r2SCAN+rVV10 gives the band of the rock of CH3 bonded to N (mixed with the antisymmetric deformation of CH3 bonded to N; the highest in wavenumber of 3 such; 3 modes per cell) at the reacting site after the step B-O-H* + Hf(NMe2)4 → B-O-Hf(NMe2)3* + HNMe2 (earlier: BCl3 binds at O-H and loses Cl as HCl, then H2O replaces the grafted group's Cl with OH, releasing HCl (twice)) on alpha-cristobalite SiO$_2$ (101) surface carrying 4.9 × 10¹⁴ single silanols/cm² (in-plane cell area of 1.6 nm²) (remark: the product may have lower forms) a relative weight of the specified vibration in the band of 67 %.